First-principles data

Crystal & System & Theory & Remark & Result \\
\hline
amorphous HfO₂ with 6.7 OH/nm² & benzaldehyde adsorbed, 1.19 nm² surface unit cell & rev-vdW-DF2//r²SCAN+rVV10 & not checked against measurements; one patch of a glass that a learned potential made & molecular adsorption energy (negative if bound) -1.15 eV \\
clean (110) surface of GaAs & surface Ga atom (bonded to 3 As, and to Cl of the adsorbate; 0.5 Å below the adsorbate-free surface's top heavy atom) beside intact adsorbed HfCl4, at a coverage of 0.74/nm² & PBEsol ΔSCF on r²SCAN+rVV10 geometries & its lab check passed, but had no case like this & core-level Ga 2p3/2 binding-energy shift (relative to the substrate's own line) 0.19 eV \\
Σ5 (310)[001] symmetric tilt GB in CsCl-type NiAl with Ru on Ni sites & boundary loaded with 3.86 solute atoms per nm² & r²SCAN + Landauer transport & this method missed its lab check on pure metals' clean boundaries; may not be converged & specific resistance added to the clean boundary's 0.067 fΩ m²; specific resistance 0.641 fΩ m²; mean electron reflection probability 39.1 %; Landauer conductance per area 0.6095 ×10¹⁵ S/m² \\
protonolysis channel of the gas-phase WF₆ + HN(CH₃)₂ reaction leading to W(N(CH₃)₂)F₅ + HF & - & ωB97X-D3(BJ) & - & W-N distance (new bond in the first product) 1.91 Å; W-N Mayer bond order (new bond in the first product) 1.33; Hirshfeld charge on the W in the first product 0.89 e; H-F distance (new bond in the second product) 0.93 Å; H-F Mayer bond order (new bond in the second product) 0.97 \\